DFT results

According to r²SCAN+rVV10, Fr5CuPoO2 (P4/mmm) has an O-site Vzz of 5.66 ×10²¹ V/m², an asymmetry parameter η of the O EFG tensor of 0.00, a magnitude of the O quadrupole coupling constant of 3.51 MHz and a highest pure quadrupole resonance frequency of oxygen of 1.05 MHz.